Crystal & Symmetry & Case & Theory & Remark & Result \\
\hline
adsorbed NH$_2$NH on Mo(321) with preadsorbed CH$_2$CHCH$_2$ at 2.7 per nm² & - & simulation cell of 1.11 nm² in the surface plane & r2SCAN+rVV10//rev-vdW-DF2 & the same calculation in rev-vdW-DF2 missed its lab check on clean surfaces & formation energy with NH$_3$(g) and H$_2$(g) as reference states 0.36 eV; adsorption energy difference from the bare surface (positive if weaker) 0.71 eV \\
HfO2 & Pca21 & C on O's site next to La on Hf's site, in its lowest form at each charge & HSE & the supercell may bias an open shell's anisotropy; a charge isn't stable at this strain; not checked against measurements & thermodynamic transition level ε(+1/0) relative to the valence band maximum under +2% biaxial strain in the (001) plane 3.577 eV; CTL (+1/0) referenced to the valence band edge at +1% strain, uniaxial loading along [100] 3.361 eV \\
dissociation of adsorbed Mo(NH)I$_3$ into adsorbed MoNI$_3$ and H on Mo/N-terminated β-Mo$_2$N(001) & - & - & RPBE//rev-vdW-DF2 & this method puts whole depositions too far uphill; the program warned about an electronic state & energy change of the surface reaction, each species adsorbed on its own 0.10 eV \\
bond-breaking step HCOOH* → HCOO* + hydrogen adatom on iridium (211) with a preadsorbed CO density of 9.1 nm⁻² & - & simulation cell of 1.09 nm² in the surface plane & r2SCAN+rVV10//rev-vdW-DF2 & the same calculation in rev-vdW-DF2 missed its lab check on clean surfaces' barriers & activation energy from the adsorbed reactant 0.47 eV; reverse activation barrier from the separately adsorbed products 1.17 eV; change in apparent activation energy relative to the clean surface, both measured from the gas phase 0.66 eV \\
hydroxylated α-Al$_2$O$_3$(0001) surface with 15.3 bridging OH groups per nm² & - & band of the bend of OH bonded to two Al (the lower in wavenumber of 2 such; 2 modes per cell) at the reacting site before the step O-H* + Ru(EtCp)2 → O-Ru(EtCp)* + EtCpH, lateral cell size 1.4 nm² & GGA-PBEsol & not checked against measurements; less sure, as it couples to atoms that were held; rough, from few k-points & total in-plane IR intensity per cell (both components added) 680 km/mol \\
ordered Hf$_{0.5}$Zr$_{0.5}$O$_2$ & #7 & Cr dopant on a Hf site (Cr$_{\mathrm{Hf}}$), polar orthorhombic phase, Hf and Zr in alternate (001) planes, charge 0, spin 1, about C1 symmetry, nucleus: O with 1 Cr at 1.79 Å, 1 Hf at 2.32 Å and 1 Zr at 2.32 Å, 1.79 Å from the atom with the most spin & DD-PBE0 on HSE06 geometries & - & isotropic ¹⁷O hyperfine constant A$_{iso}$ 4.44 MHz; axial component of the ¹⁷O hyperfine tensor, (A∥ − A$_{iso}$)/2 -7.64 MHz; C$_Q$(¹⁷O) 4.26 MHz; Voronoi atomic spin population ρ -0.050 electrons \\
amorphous Ga-Zn oxide (Ga:Zn = 5:1) & - & Ga atom (neighbours O at 1.75, 1.81, 1.96 and 2.07 Å; nearest metal Ga at 3.02 Å; 2.22 Å from the defect) at an O vacancy (charge +2; the missing O was bonded to 2 Ga and 2 Zn; nearest metals Ga at 2.2 Å, Ga at 2.4 Å, Zn at 2.5 Å, Zn at 2.8 Å and Ga at 3.4 Å) & LAK ΔSCF on r2SCAN geometries & not checked against measurements; a learned potential made the glass; without the cell's charged background, about 0.2 eV higher per unit of positive charge & Ga 2p core-level binding energy shift relative to the Ga average in the defect-free film 0.80 eV \\
single Ga atom on free-standing monolayer 1H-MoSe$_2$ with one Se of the top layer substituted by O & - & relaxed adsorption configuration, approached from below & r2SCAN+rVV10 & - & Bader charge of Ga 0.59 e; Hirshfeld magnetic moment of Ga 0.01 Bohr magnetons; total magnetic moment 1 Bohr magnetons; shortest Ga-Se distance 2.73 Å \\
amorphous gallium zinc oxide with an atomic Ga:Zn ratio of 2:1 & - & Zn atom (bonded to 4 O; 3.17 Å from the defect) at an O vacancy with two H 3.4 and 5.8 Å away (charge +2; as one H on metal and a hydroxyl; the missing O was bonded to 2 Ga and 1 Zn; the metals nearest to the vacant site are Ga at 1.7 Å, Ga at 2.0 Å, Zn at 2.2 Å, Ga at 3.3 Å and Zn at 3.4 Å) & r²SCAN & not checked against measurements; a learned potential made the glass; includes a lasting rearrangement of the glass; without the cell's charged background, about 0.2 eV higher per unit of positive charge; with the core hole its sign may differ & Zn 1s BE shift (initial state only) vs. mean Zn BE of the defect-free film -0.04 eV; initial-state contribution to the Zn 1s binding energy shift, referenced to the same atom with no defect present 0.28 eV \\
reaction Al(MeCp)Cl* → Al(MeCp)* + Cl* on Al-terminated D023-ZrAl3(110) & - & - & r2SCAN+rVV10//rev-vdW-DF2 & this method puts whole depositions too far uphill & energy change of the surface reaction, each species adsorbed on its own -0.10 eV \\
the aqueous half-reaction [Fe(C10H12N2O8)(H2O)]⁻ + e⁻ ⇌ [Fe(C10H12N2O8)]²⁻ + H2O & - & ligand, in any protonation state: ethylenediaminetetraacetate & ωB97M-V/C-PCM//B3LYP-D4 with no outer waters and a literature proton hydration energy & the same calculation in ωB97M-V/SMD missed its lab check & E⁰ vs. standard hydrogen electrode 0.19 V \\
niobium disilicide & #180 & migration of the Cr interstitial & optB86b-vdW on r2SCAN geometries & not checked against measurements & migration energy along [001] 1.64 eV; migration barrier in all three dimensions 1.84 eV; solution energy at the highest saddle point, relative to bulk Cr 4.27 eV \\
a regular Si-O bond near the interface of SiO2 on Si0.5Ge0.5(001) strained to Si & - & 0.6 Å into the Si0.5Ge0.5 from interface 1, total charge 0, reaction: Si-O + NH3 → Si-NH2 + H-O & HSE & one path at one site in one model; the bonds that change differ from those named; not checked against measurements & activation energy of the forward reaction 1.68 eV; barrier height for the reverse reaction 0.25 eV; reaction energy, ΔE 1.43 eV \\
a-SiO$_2$ with 4.1 OH/nm² & - & etch step (*O)3SiF + HF(g) → (*O)2SiF2 + *OH (HF breaking the Si-O back bond), Si site, starting bonds (Å): F 1.59, O 1.60, O 1.63, O 1.63, cell 1.45 nm² & rev-vdW-DF2//r2SCAN+rVV10 & not checked against measurements; one patch of a glass that a learned potential made; one site of one small amorphous model; the reference surface relaxed to a lower form; the surface is metastable, as it has a lower form & adsorption energy before reaction (negative if bound) -0.59 eV \\
layered hexagonal (held flat) AlN with Be on 12.5% of the cation sites and Ge on 12.5% of the cation sites & - & stress-free, one quasi-random Al36Be6Ge6N48 cell & r2SCAN+rVV10 & - & effective coordination number of nitrogen 4.3; mean bond distance of N to its bonded neighbours 1.911 Å \\
P_Ge near the GeO$_2$/Ge(001) interface & - & 3.6 angstroms inside the germanium from interface 1 & TASK & one site in one model; the same calculation in HSE06 missed its lab check & +1/-1 trap level above the germanium valence band edge 0.42 eV \\
Ti on the Si sublattice at the Σ5 (210)[001] symmetric tilt GB of NiSi$_2$ with the fluorite structure & - & solute swapped for a Si atom 1.9 Å from the plane of the boundary, one per 1.30 nm² of boundary area & r²SCAN & not checked against measurements & E$_{seg}$ relative to a substitutional site in bulk NiSi$_2$ (negative if bound) -0.52 eV \\
amorphous porous organosilicate (SiCOH) with a 2:3 molar ratio of methyl groups to silicon (Si$_{27}$C$_{18}$O$_{45}$H$_{54}$ structural model) & - & reaction Si-CH3 + H2S → Si-SH + CH4 of one molecule with one Si-CH3 bond, for one 1.84 Å Si–C bond selected for low product energy, attacked Si coordinated by 3 O and 1 C, leaving C by 3 H and 1 Si, at 109°, 111° and 113° to the breaking bond & r2SCAN on r2SCAN+rVV10 geometries & barely checked against measurements; the glass is a bond-switching model; probably about 0.2 eV too low, to judge by coupled cluster on molecules & E$_{TS}$ (vs. free gas + empty glass) 2.78 eV; reaction barrier measured from the molecule's most stable state beside the bond 2.95 eV \\
bare wurtzite ZnO(10$\bar{1}$0) & - & ordered monolayer of the phosphonic acid C10H6F17O3P (R-PO(OH)2 → RPO3H* + H*, R = 1H,1H,2H,2H-perfluorodecyl, H* on a surface anion) & BEEF-vdW on rev-vdW-DF2 geometries & not checked against measurements; a small difference, which magnifies errors & differential reaction energy per molecule from 1.99 to 2.39 molecules/nm² (negative = favorable) -4.3 eV; differential reaction energy per molecule from 2.39 to 2.98 molecules/nm² (negative = favorable) -4.1 eV \\
Si(100)-(2×1), with one H on each dimer atom & - & band of the rock of CH3 bonded to C (mixed with the skeletal bend at Mo bonded to three N and Si; skeletal bend at C bonded to three C and N; the 4th highest in wavenumber of 5 such; one mode per cell) at the reacting site after the step Si-H* + Mo(NtBu)2(NMe2)2 → Si-Mo(NtBu)2(NMe2)* + HNMe2, 1.2 nm² cell & rev-vdW-DF2 & not checked against measurements; the product may have lower forms & infrared band strength per cell for out-of-plane polarisation 0.0 km/mol \\
palladium silicide & #189 & Al diffusing by the vacancy mechanism, on the Pd sublattice, in a pair with one Pd vacancy & r²SCAN & - & Bader charge of Al in the lowest-energy configuration 1.94 e; magnetic moment of Al in the lowest-energy state 0 Bohr magnetons; defect-induced volume change upon relaxation, lowest-energy state -0.3 Å^3; shortest Al-Pd distance in the lowest-energy state 2.62 Å; shortest Al-Si distance in the lowest-energy state 2.72 Å \\
interstitial F beneath the Ni-terminated (100) surface of δ-Ni$_2$Si & - & with b < a < c, F loading of 1.9 atoms/nm², energetically preferred site down to 2.15 Å beneath the surface & rev-vdW-DF2 & - & max. host atom displacement 0.74 Å; energy penalty for host lattice deformation 0.95 eV \\
clean Cu(111) & - & band of the umbrella of CH3 bonded to C (one mode per cell) at the reacting site after the step EtSH → SEt* + H* (EtSH dissociates at a bond to H), lateral cell size 0.9 nm² & r2SCAN+rVV10 & not checked against measurements; the product may have lower forms & infrared band strength per cell for out-of-plane polarisation 0.0 km/mol \\
HF$_2$⁻ attack on the Si–N bond of Si(SiH$_3$)$_3$–NHSiH$_3$ (SiRN cluster model) in water & - & with 3 extra explicit water molecules and 1 M etchant, via an associative route & r2SCAN-D4/SMD//B3LYP-D4 & this method missed its lab check; no saddle was found, so a constrained structure stands in for it & free energy of the second transition state (Si–N bond breaking) relative to the isolated reactants at 25 °C 12.1 kJ mol⁻¹ \\